Calculated properties

Q: What does r2SCAN+rVV10 give for Tl3Mn2VTe6 in C2/m, monoclinic?
A: The computed band gap with SOC is 0.00 eV.